First-principles data

HSE06 gives cubic Ca6Se8Zr (Fm-3m) a calculated band gap of 2.5 eV.
Boltzmann equation in the hybrid HSE06 gives MgGeTeO6 (P-31c) (temperature: 300) a mean lattice thermal conductivity at 300 K by the Boltzmann equation in HSE06 of 11.50 W/(m K), a lattice thermal conductivity in its worst direction at 300 K by the Boltzmann equation in HSE06 of 5.86 W/(m K), a ratio of the best direction's lattice thermal conductivity to the worst's at 300 K by the Boltzmann equation in HSE06 of 2.45, a mean width of the phonons, as a share of their frequency, at 300 K by the Boltzmann equation in HSE06 of 1.24 % and a share of the lattice thermal conductivity that is tunnelling between modes at 300 K by the Boltzmann equation in HSE06 of 2.89 %.
r2SCAN+rVV10 gives CdAlSbTe (R3m) a Debye mean of the sound speeds of 2.31 km/s, a highest sound speed in any direction of 4.31 km/s, a lowest sound speed in any direction of 1.69 km/s, an acoustic impedance of a polycrystal of 19.9 MRayl and a least lattice thermal conductivity at 300 K by Cahill's model of 0.43 W/(m K).
Boltzmann equation in PET-MAD, on a structure that the potential relaxed and DFT didn't gives beta′-MoO3 (P21/c) (temperature: 300) a share of the lattice thermal conductivity that is tunnelling between modes at 300 K by the Boltzmann equation in a learned potential of 12.25 %, a share of the heat-carrying phonons' scattering that is by four-phonon collisions at 300 K by the Boltzmann equation in a learned potential of 6.5 %, a free path beyond which half of the heat is carried at 300 K by the Boltzmann equation in a learned potential of 12.0 nm, a lattice thermal conductivity along a at 300 K by the Boltzmann equation in a learned potential of 4.81 W/(m K), a lattice thermal conductivity along b at 300 K by the Boltzmann equation in a learned potential of 5.42 W/(m K) and a lattice thermal conductivity along c at 300 K by the Boltzmann equation in a learned potential of 4.48 W/(m K).